Calculations on the surface reaction CH2CHCHCH2O_ads → CH2CHCCH2O_ads + H_ads on single-crystal Ru(10-11) with rev-vdW-DF2 (remark: this method missed its lab check) yield a transition-state energy relative to the adsorbed reactant of 0.15 eV.
With RPBE//rev-vdW-DF2, we obtain for the elementary step SiHN(CH3)2* + * → SiN(CH3)2* + H* on TaSi2(10-12) with Si termination (remark: the top lies below the separated reactants or products) a transition-state energy relative to the adsorbed reactant of -0.01 eV.
With RPBE//rev-vdW-DF2, we obtain for the reaction Ti(cyclo[CCHCHCHCH])Cl3* → TiCl3* + cyclo[CCHCHCHCH]* on Si-terminated TiSi(210) (axes b < c < a) (remark: a bond is so stretched that an adsorbate may be little more than its pieces) a transition-state energy relative to the adsorbed reactant of 0.02 eV.
Calculations on the reaction Ti(CH3CH(CH3)O)3(CH3C(CH3)O)* → Ti(CH3CH(CH3)O)3* + CH3C(CH3)O* on Al-terminated Al3Ti(110) with rev-vdW-DF2 (remark: this method missed its lab check) yield a transition-state energy relative to the adsorbed reactant of 1.04 eV.
Calculations on the reaction SiCl2F* → SiClF* + Cl* on Si-terminated C54-TiSi2(111) with optB88-vdW//rev-vdW-DF2 (remark: the same calculation in rev-vdW-DF2 missed its lab check; the saddle has no imaginary mode on a rigid slab) yield a transition-state energy relative to the adsorbed reactant of 0.25 eV.
Calculations on the reaction Mo(cyclo[CCHCHCHCHCH])(C6H6)* → Mo(C6H6)* + cyclo[CCHCHCHCHCH]* on Si-terminated Mo3Si(110) with RPBE//rev-vdW-DF2 yield a transition-state energy relative to the adsorbed reactant of 0.30 eV.
With RPBE//rev-vdW-DF2, we obtain for the elementary step Si3H8* + * → SiH3SiH2SiH2* + H* on CoSi2(111) with Si termination (remark: an adsorbed state has a lower form, perhaps behind a barrier; the saddle is mainly another motion than the bond's breaking; the reactant is unbound in this method, so this means little) a transition-state energy relative to the adsorbed reactant of 0.37 eV.
Calculations on the reaction CH2N* → HCN* + H* on Si-terminated IrSi(011) (axes b < a < c) with optB88-vdW//rev-vdW-DF2 (remark: the same calculation in rev-vdW-DF2 missed its lab check) yield a transition-state energy relative to the adsorbed reactant of 1.23 eV.
Calculations on decomposition of surface-bound Ir(cyclo-CCHCHCHCH)(C2H4)2 to adsorbed Ir(C2H4)2 and adsorbed cyclo-CCHCHCHCH on iridium (111) with r²SCAN+rVV10//rev-vdW-DF2 (remark: the same calculation in rev-vdW-DF2 missed its lab check; the saddle has no imaginary mode on a rigid slab; the saddle is mainly another motion than the bond's breaking) yield a transition-state energy relative to the adsorbed reactant of 0.88 eV.
With RPBE//rev-vdW-DF2, we obtain for the dissociation step *SiBr2CH3 → *CH3 + *SiBr2 on the (110) facet of Mo (remark: the path may rise further; only an estimate, as no saddle converged; further bonds break past the saddle) a transition-state energy relative to the adsorbed reactant of 0.29 eV.
Calculations on the step Al(N(CH3)2)(C2H5)* → Al(C2H5)* + N(CH3)2* on the Al/Sc-terminated Al3Sc(111) surface with RPBE//rev-vdW-DF2 (remark: the saddle has no imaginary mode on a rigid slab) yield a transition-state energy relative to the adsorbed reactant of 0.56 eV.
With rev-vdW-DF2, we obtain for the elementary step Si2H6* + * → SiH3SiH2* + H* on NiSi2(111) with Si termination (remark: this method missed its lab check) a transition-state energy relative to the adsorbed reactant of 0.55 eV and a transition-state energy referenced to the vapor-phase reactant of 0.19 eV.
Calculations on the surface reaction CH3N(CH2)CH2C(CH2)O_ads → CH2N(CH2)CH2C(CH2)O_ads + H_ads on single-crystal Cu(111) with rev-vdW-DF2 (remark: this method missed its lab check) yield a transition-state energy relative to the adsorbed reactant of 0.94 eV.
With r²SCAN+rVV10//rev-vdW-DF2, we obtain for the reaction NH2* → NH* + H* on Rh(111) precovered with 7.9 NH per nm² (1.01 nm² cell) (remark: the same calculation in rev-vdW-DF2 missed its lab check on clean surfaces' barriers; the layer rearranges into a higher form than its reference, and a lower one may exist; the barrier may be too high, as the path starts above the reactants' lowest state; the slab's lower magnetic state isn't used) a transition-state energy relative to the adsorbed reactant of 1.44 eV.
Calculations on the elementary step COH* → CO* + H* at the Al/Co-terminated (110) surface of CoAl with optB88-vdW//rev-vdW-DF2 (remark: the same calculation in rev-vdW-DF2 missed its lab check) yield a transition-state energy relative to the adsorbed reactant of 0.93 eV.
Calculations on the reaction Ta((CH3)3CNH)(NH3)* → Ta((CH3)3CNH)(NH2)* + H* on N-terminated ε-TaN(10-11) with optB88-vdW//rev-vdW-DF2 (remark: the same calculation in rev-vdW-DF2 missed its lab check; the barrier may be too low, as DFT didn't follow the whole path) yield a transition-state energy relative to the adsorbed reactant of 0.54 eV.
With rev-vdW-DF2, we obtain for bond scission in adsorbed C2H2 to give 2 CH* on Ni(111) (remark: this method missed its lab check) a transition-state energy relative to the adsorbed reactant of 1.07 eV and a transition-state energy referenced to the vapor-phase reactant of -1.76 eV.
Calculations on the reaction Ir(Me-amd)(CO)2* → Ir(CH3NC(CH3)NCH2)(CO)2* + H* on Al/Ir-terminated IrAl(110) (Me-amd: N,N'-dimethylacetamidinate) with rev-vdW-DF2 (remark: this method missed its lab check) yield a transition-state energy relative to the adsorbed reactant of 0.65 eV and a transition-state energy referenced to the vapor-phase reactant of -2.40 eV.
Calculations on the elementary step AlH3I* + * → AlH2I* + H* on Al3Ta(110) with Al termination with RPBE//rev-vdW-DF2 yield a transition-state energy relative to the adsorbed reactant of 0.20 eV.
Calculations on the reaction MoO* → Mo* + O* on Si-terminated tetragonal MoSi2(112) with optB88-vdW//rev-vdW-DF2 (remark: the same calculation in rev-vdW-DF2 missed its lab check; the saddle has no imaginary mode on a rigid slab; a much lower path may exist) yield a transition-state energy relative to the adsorbed reactant of 1.10 eV.
Calculations on the reaction chain-C6* → CCCCC* + C* on Al-terminated θ-CuAl2(001) (chain-C6: a chain of bare carbon atoms) with r²SCAN+rVV10//rev-vdW-DF2 (remark: the same calculation in rev-vdW-DF2 missed its lab check; the surface itself rearranges) yield a transition-state energy relative to the adsorbed reactant of 1.59 eV.
With r²SCAN+rVV10//rev-vdW-DF2, we obtain for the elementary step HBr* → Br* + H* on the Al-terminated (110) surface of γ-phase TiAl (remark: the same calculation in rev-vdW-DF2 missed its lab check; the slab's lower magnetic state isn't used) a transition-state energy relative to the adsorbed reactant of 0.02 eV and a transition-state energy referenced to the vapor-phase reactant of -0.25 eV.
Calculations on dissociation of adsorbed N(CH3)3 into adsorbed CH3N(CH2)CH3 and an adsorbed H atom on Ni-terminated δ-Ni2Si(100) (axes b < a < c) with r²SCAN+rVV10//rev-vdW-DF2 (remark: the same calculation in rev-vdW-DF2 missed its lab check) yield a transition-state energy relative to the adsorbed reactant of 1.06 eV and a transition-state energy referenced to the vapor-phase reactant of -0.64 eV.
With r²SCAN+rVV10//rev-vdW-DF2, we obtain for the elementary step CH3NH* → CH2NH* + H* at the Hf/N-terminated (100) surface of HfN (remark: the same calculation in rev-vdW-DF2 missed its lab check; the program warned about an electronic state) a transition-state energy relative to the adsorbed reactant of 0.90 eV.
With optB88-vdW//rev-vdW-DF2, we obtain for the Al(C2H5)3Cl* fragmentation step giving Al(C2H5)2Cl* + C2H5* on a RhAl(110) slab with an Al/Rh mixed termination (remark: the same calculation in rev-vdW-DF2 missed its lab check) a transition-state energy relative to the adsorbed reactant of 0.17 eV.
Calculations on the reaction SiCl2I* → SiCl2* + I* on Si-terminated ZrSi2(021) (axes c < a < b) with optB88-vdW//rev-vdW-DF2 (remark: the same calculation in rev-vdW-DF2 missed its lab check) yield a transition-state energy relative to the adsorbed reactant of 0.10 eV.
With RPBE//rev-vdW-DF2, we obtain for the reaction W((CH3)3CN)2(N(CH3)2)* → W((CH3)3CN)(N(CH3)2)* + (CH3)3CN* on Si-terminated tetragonal WSi2(112) a transition-state energy relative to the adsorbed reactant of 0.96 eV.
With rev-vdW-DF2, we obtain for the reaction cyclo[C(CH2CH3)(SiCl2)CHCHCHCH]* → (EtCp)* + SiCl2* on Ru/Si-terminated CsCl-type RuSi(110) (remark: this method missed its lab check) a transition-state energy relative to the adsorbed reactant of 1.11 eV.
With optB88-vdW//rev-vdW-DF2, we obtain for the reaction C2H6* → 2 CH3* on N/Ti-terminated TiN(100) (remark: the same calculation in rev-vdW-DF2 missed its lab check) a transition-state energy relative to the adsorbed reactant of 2.84 eV and a transition-state energy referenced to the vapor-phase reactant of 2.51 eV.